Cl8 I1 Tl5 (I4̄, #82); r²SCAN+rVV10; volume per atom: 29.8 Å^3/atom
PaMo2O8 (Cm); r2SCAN; volume per atom: 17.3 Å^3/atom
cesium copper fluoride (Cs₂Cu₂F₇) (C2/m, #12); r2SCAN; volume per atom: 17.1 Å^3/atom
silver indium fluoride (Ag₂InF₅) (Pnma, #62); r2SCAN; volume per atom: 13.3 Å^3/atom
intermetallic LaY₃Mg₄ (P4/mmm, #123); r2SCAN; volume per atom: 28.6 Å^3/atom
intermetallic ZrNi₉Al₂ (P4/mmm, #123); r2SCAN; volume per atom: 11.6 Å^3/atom
YPd3Si2 (C2/m); r2SCAN; volume per atom: 16.6 Å^3/atom
zinc indium arsenide (Zn₄InAs₃) (R3̄m, #166); r2SCAN; volume per atom: 21.2 Å^3/atom
iron titanium nitride (FeTi₆N₄) (Cmcm, #63); r2SCAN; volume per atom: 10.8 Å^3/atom
C4 Fe3 O12 Pb1 (C2, #5); r²SCAN+U; volume per atom: 11.1 Å^3/atom
rubidium sodium neptunium chloride (Rb₂NaNpCl₆) (P2₁/c, #14); r²SCAN+U; volume per atom: 31.1 Å^3/atom
CsTl2TmCl6 (R3); r²SCAN+rVV10; volume per atom: 33.6 Å^3/atom